Simulation summary

Crystal & Space group & Case & Functional & Remark & Result & experiment \\
\hline
Al2GaInP4 & Cm & -4.5% biaxial strain in the (001) plane & DFT (LDA) & - & directional harmonic mean hole mass ⟨1/m$_h$*⟩⁻¹ 0.272 m_0 & - \\
tetragonal Hf$_2$SeSCl$_4$ & P4/mmm, No. 123 & - & DFT-PBE & doubtful & directional harmonic mean hole mass ⟨1/m$_h$*⟩⁻¹ 0.378 m_0 & - \\
cubic gallium aluminum nitride (GaAl$_3$N$_4$) & P$\bar{4}$3m, No. 215 & - & WC & - & directional harmonic mean hole mass ⟨1/m$_h$*⟩⁻¹ 0.628 m_0 & - \\
hexagonal Sn$_3$Ge$_3$N$_8$ & P$\bar{6}$, No. 174 & - & DFT-PBE & doubtful & directional harmonic mean hole mass ⟨1/m$_h$*⟩⁻¹ 1.903 m_0 & - \\
monoclinic GaB$_4$P$_5$ & Cm, No. 8 & - & DFT-PBE & doubtful & directional harmonic mean hole mass ⟨1/m$_h$*⟩⁻¹ 0.317 m_0 & - \\
monoclinic cadmium zinc sulfide (Cd$_2$ZnS$_3$) & C2, No. 5 & -1% biaxial strain in the (001) plane & DFT-PBEsol & - & directional harmonic mean hole mass ⟨1/m$_h$*⟩⁻¹ 0.320 m_0; ΔE vs. the undeformed cell 1.294 meV atom⁻¹; avg. in-plane stress (+ = tension) -0.831 GPa & - \\
tetragonal indium gallium yttrium nitride (InGaY$_2$N$_4$) & P$\bar{4}$2m, No. 111 & - & PW91 & - & directional harmonic mean hole mass ⟨1/m$_h$*⟩⁻¹ 1.719 m_0 & - \\
tetragonal lead zirconium titanium oxide (Pb$_3$ZrTi$_2$O$_9$) & P4mm, No. 99 & +2.25% biaxial strain in the (001) plane, other dimensions held & DFT-PBE & - & directional harmonic mean hole mass ⟨1/m$_h$*⟩⁻¹ 0.701 m_0 & - \\
orthorhombic barium strontium zirconium oxide (BaSrZr$_2$O$_6$) & Amm2, No. 38 & +2.4% uniaxial strain along [001], other dimensions held & DFT-r2SCAN & doubtful & directional harmonic mean hole mass ⟨1/m$_h$*⟩⁻¹ 1.420 m_0 & - \\
orthorhombic B$_4$N$_3$P & Amm2, No. 38 & - & LDA+SOC & doubtful & directional harmonic mean hole mass ⟨1/m$_h$*⟩⁻¹ 0.478 m_0 & - \\
tetragonal magnesium tin oxide (MgSnO$_2$) & P4mm, No. 99 & - & PBE+D3(BJ) & doubtful & directional harmonic mean hole mass ⟨1/m$_h$*⟩⁻¹ 1.690 m_0 & - \\
trigonal Hf$_2$S$_3$Se & P3m1, No. 156 & -1.5% biaxial strain in the (0001) plane & PBE+D3(BJ) & doubtful: the gap is so narrow that the bands may be inverted & directional harmonic mean hole mass ⟨1/m$_h$*⟩⁻¹ 0.286 m_0 & - \\
cubic potassium strontium indium phosphide (KSrIn$_3$P$_4$) & P$\bar{4}$3m, No. 215 & - & DFT-PBE & doubtful & directional harmonic mean hole mass ⟨1/m$_h$*⟩⁻¹ 4.247 m_0 & - \\
rhombohedral Al$_2$PAs & R3m, No. 160 & - & DFT-PBEsol & - & directional harmonic mean hole mass ⟨1/m$_h$*⟩⁻¹ 0.269 m_0; Hill shear modulus 42.16 GPa; Young's modulus (Voigt–Reuss–Hill average) 106.7 GPa; elastic stiffness coefficient c$_{11}$ 140.0 GPa; elastic stiffness coefficient c$_{12}$ 47.99 GPa & - \\
orthorhombic SrCaTiSnO$_6$ & Pmm2, No. 25 & - & DFT (LDA) & doubtful & directional harmonic mean hole mass ⟨1/m$_h$*⟩⁻¹ 1.444 m_0 & - \\
monoclinic GaAlInB$_5$N$_8$ & Pm, No. 6 & -0.75% biaxial strain in the (001) plane & revPBE & - & directional harmonic mean hole mass ⟨1/m$_h$*⟩⁻¹ 0.995 m_0 & - \\
trigonal TiO$_2$ (titanium(IV) oxide) & P3$_1$21, No. 152 & -1% uniaxial strain along [0001] & DFT-PBE & doubtful & directional harmonic mean hole mass ⟨1/m$_h$*⟩⁻¹ 1.687 m_0 & unstrained TiO2 (anatase, I41/amd): hole mass = 0.8 m_e (298 K) \\
rhombohedral scandium indium nitride (ScInN$_2$) & R$\bar{3}$m, No. 166 & - & DFT-r2SCAN & - & directional harmonic mean hole mass ⟨1/m$_h$*⟩⁻¹ 0.426 m_0; Hill shear modulus 116.7 GPa; Young's modulus (Voigt–Reuss–Hill average) 293.1 GPa; elastic stiffness coefficient c$_{11}$ 397.9 GPa; elastic stiffness coefficient c$_{12}$ 114.7 GPa & - \\
monoclinic Sb$_2$S$_3$ (diantimony trisulfide) & C2/m, No. 12 & -4.5% uniaxial strain along [100] & PBE+D3(BJ) & doubtful & directional harmonic mean hole mass ⟨1/m$_h$*⟩⁻¹ 0.305 m_0 & - \\
trigonal Mg$_8$S$_5$Se$_3$ & P3m1, No. 156 & - & WC & - & directional harmonic mean hole mass ⟨1/m$_h$*⟩⁻¹ 0.764 m_0 & - \\
monoclinic Ta$_2$O$_5$ (ditantalum pentoxide) & Cm, No. 8 & +4.5% shear strain between [100] and [010] & DFT (LDA) & doubtful: the differences between the cells may be largely numerical noise or rounding & directional harmonic mean hole mass ⟨1/m$_h$*⟩⁻¹ 2.241 m_0 & - \\
trigonal Rb$_2$SnF$_6$ (rubidium hexafluorostannate(IV)) & P$\bar{3}$, No. 147 & +1.8% shear strain between [0001] and [1-100] & DFT-PBE & doubtful & directional harmonic mean hole mass ⟨1/m$_h$*⟩⁻¹ 8.617 m_0 & - \\
tetragonal BaZrO$_3$ (barium zirconium oxide) & I4/m, No. 87 & - & DFT-r2SCAN & - & directional harmonic mean hole mass ⟨1/m$_h$*⟩⁻¹ 2.274 m_0 & - \\
hexagonal YH$_2$Cl & P6/mmm, No. 191 & - & DFT-PBE & doubtful & directional harmonic mean hole mass ⟨1/m$_h$*⟩⁻¹ 0.105 m_0 & - \\
GaAl2N3 & Pm & -0.5% uniaxial strain along [010] & DFT-PBE & - & directional harmonic mean hole mass ⟨1/m$_h$*⟩⁻¹ 0.601 m_0; ΔE vs. the undeformed cell 0.275 meV atom⁻¹; σ$_{uniaxial}$ (tensile > 0) -1.502 GPa & - \\
rhombohedral AlInPAs & R3m, No. 160 & +0.8% biaxial strain in the (11-20) plane & DFT-r2SCAN & - & directional harmonic mean hole mass ⟨1/m$_h$*⟩⁻¹ 0.211 m_0 & - \\
trigonal Ga$_3$P$_2$As & P3m1, No. 156 & - & GLLB-SC & - & directional harmonic mean hole mass ⟨1/m$_h$*⟩⁻¹ 0.201 m_0 & - \\
trigonal PbMgSSe & P3m1, No. 156 & - & DFT-PBE & - & directional harmonic mean hole mass ⟨1/m$_h$*⟩⁻¹ 0.307 m_0 & - \\
Al3B5N8 & Amm2 & at 2 GPa & r2SCAN+rVV10 & doubtful & directional harmonic mean hole mass ⟨1/m$_h$*⟩⁻¹ 1.086 m_0 & - \\
monoclinic ZrO2 & P21/c & -4.5% biaxial strain in the (001) plane & vdW-DF-cx & - & directional harmonic mean hole mass ⟨1/m$_h$*⟩⁻¹ 1.010 m_0 & - \\
double perovskite Ca$_2$TiSiO$_6$ & - & +4.5% biaxial strain in the (001) plane & DFT-PBEsol & doubtful & directional harmonic mean hole mass ⟨1/m$_h$*⟩⁻¹ 1.094 m_0 & - \\
ScSbSeTe$_2$ & - & two-dimensional crystal & DFT-r2SCAN & - & directional harmonic mean hole mass ⟨1/m$_h$*⟩⁻¹ 0.386 m_0 & - \\